{"compound": "monoclinic HfO₂", "space_group": "P2₁/c, No. 14", "system": "Te-for-O substitution (Te(O)), O site in a shell of 4 Hf, mean radius 2.20 Å, charge states +5 and +4 with net moments of 1 μB and 0 μB respectively, the +5 state being metastable", "method": "r2SCAN", "remark": "it has rearranged away from the named sites; one charge is never the lowest (negative U); an unsure charge correction; the host also self-traps holes; such barriers missed their lab check, and real ones can be far lower", "classical capture barrier from the configuration-coordinate curves (hole capture at charge +4) [eV]": 0.17, "Marcus capture barrier (hole capture at charge +4) [eV]": 0.17}